Task: estimate the PBEsol result for C substituting for N (next to 3 Hf and 3 Sc) in Sc2HfN3 (P-3m1) (1 in 12).
Answer: density of states within about 0.4 eV of the Fermi level 0.156 states/eV per atom

Task: estimate the r²SCAN+SOC result for Zr$_{4}$C$_{3}$P (P6$_{3}$/mmc).
Answer: density of states within about 0.4 eV of the Fermi level 0.193 states/eV per atom

Task: estimate the TM result for V$_{\mathrm{Si}}^{0}$ (9-fold site) in HfRh$_{6}$Si$_{4}$ (P-6m2) (33-atom simulation cell).
Answer: density of states within about 0.4 eV of the Fermi level 0.464 states/eV per atom

Task: estimate the r²SCAN result for Sc2Ti2MoAl3 (F222) (remark: doubtful: the average over energy may be far from the value at the Fermi level itself, and can even change the other way).
Answer: density of states within about 0.4 eV of the Fermi level 0.490 states/eV per atom

Q: What does HSE06 give for Bi$_{\mathrm{i}}^{0}$ in Ge$_{3}$Bi$_{2}$S$_{6}$ (R3m) (33-atom simulation cell)?
A: The density of states within about 0.4 eV of the Fermi level is 0.130 states/eV per atom.

Task: estimate the r²SCAN result for Hf$_{\mathrm{Ru}}$ in B2 TiRu (Pm-3m) (1 out of 16).
Answer: density of states within about 0.4 eV of the Fermi level 0.442 states/eV per atom

Q: What does PBEsol give for Pt$_{\mathrm{Ni}}$ in VNi$_{3}$Se$_{4}$ (P-43m) (1 out of 12)?
A: The density of states within about 0.4 eV of the Fermi level is 0.844 states/eV per atom.

Task: estimate the MS-PBEl result for Se substituting for S in TiS (P63/mmc) (4.17% Se).
Answer: density of states within about 0.4 eV of the Fermi level 0.581 states/eV per atom